According to hybrid DFT (HSE06), CsCuI2 (C2/c) has a calculated smallest direct band-gap energy E_g,dir of 3.70 eV. At the hybrid DFT (HSE06) level, BaCl₆Pt (P6₃/m) shows a calculated smallest direct band-gap energy E_g,dir of 2.97 eV. According to hybrid DFT (HSE06), MgHfF6 (P42/m) has a calculated smallest direct band-gap energy E_g,dir of 9.49 eV. According to r2SCANh, CoNa₄O₄ (P4̄2₁c) has a calculated smallest direct band-gap energy E_g,dir of 2.67 eV and a density ρ of 3.11 g/cm^3. When CoNa4O4 (triclinic, P-1) is measured, the density is 2.87 g/cm³ (directly measured, not X-ray density).